{"compound": "antipolar Pbca phase of ZrO2 with uncompensated oxygen vacancies at 3.12% of the oxygen sites", "system": "constrained to polar-phase (111) (ε_biaxial = -2%), own most stable orientation, Zr32O62 per cell", "method": "r2SCAN+rVV10", "remark": "not checked against measurements", "calculated band gap (counting any defect levels) [eV]": 1.34}
{"compound": "Al-doped rocksalt ZnO with Al on 8.33% of cation sites and charge-compensating cation vacancies on 4.17%", "system": "zero stress, one Zn42Al4O48 special quasirandom structure (SQS)", "method": "DFT-PBEsol", "remark": "the same calculation in HSE06 missed its lab check", "calculated band gap (counting any defect levels) [eV]": 1.11}
{"compound": "polar Pca2₁ phase of HfO2 with 6.25 cat.% Er and compensating vacancies on 1.56% of O sites", "system": "on a (001) polar-phase template at -2% epitaxial strain, in its own energetically favored orientation, one Hf30Er2O63 quasirandom configuration", "method": "DFT (r2SCAN)", "remark": "not checked against measurements; 4f levels left out", "calculated band gap (counting any defect levels) [eV]": 3.92}
{"compound": "monoclinic (P21/c) Hf0.5Zr0.5O2 with Mg on 3.12% of the cation sites and Ta on 6.25% of the cation sites", "system": "stress-free, one quasi-random Zr15Hf14Ta2MgO64 cell", "method": "hybrid DFT (HSE06)", "remark": "not checked against measurements", "calculated band gap (counting any defect levels) [eV]": 5.18}
{"compound": "heterobilayer with HfS2 on top of polar CuBiP2S6", "system": "√3×√3/1×1 supercell, twist angle 30°, polar layer strained to match, its polarization pointing away from HfS2, which is on its Cu-free side", "method": "HSE06 on r2SCAN+rVV10 geometries", "remark": "not checked against measurements", "calculated band gap [eV]": 1.85}
{"compound": "polar Pca2₁ phase of HfO2 with 6.25 cat.% Sr and compensating vacancies on 3.12% of O sites", "system": "on a (111) polar-phase template at +2% epitaxial strain, in its own energetically favored orientation, one Hf30Sr2O62 quasirandom configuration", "method": "DFT-PBEsol", "remark": "not checked against measurements; the best-oriented polar phase is strongly distorted", "calculated band gap (counting any defect levels) [eV]": 3.93}
{"compound": "polar orthorhombic (Pca21) HfO2 with Gd on 6.25% of the cation sites and compensating vacancies on 1.56% of the O sites", "system": "clamped to the polar phase's (111) plane at -1% biaxial strain, in its own lowest orientation, one quasi-random Hf30Gd2O63 cell", "method": "HSE06 on r2SCAN+rVV10 geometries", "remark": "not checked against measurements; 4f levels left out", "calculated band gap (counting any defect levels) [eV]": 4.88}
{"compound": "Ca,Nb co-doped antipolar orthorhombic Pbca ZrO2 with 6.25% Ca and 12.5% Nb on the cation sites", "system": "zero stress, one Zr26Nb4Ca2O64 special quasirandom structure (SQS)", "method": "DFT (LDA)", "remark": "not checked against measurements", "calculated band gap (counting any defect levels) [eV]": 2.76}